First-principles data

[r2SCAN] Sr3Rh3Cu8 [Immm, orthorhombic]: reflectivity at 450 nm = 51 %, reflectivity at 550 nm = 53 %, reflectivity at 633 nm = 53 %, reflectivity at 650 nm = 54 %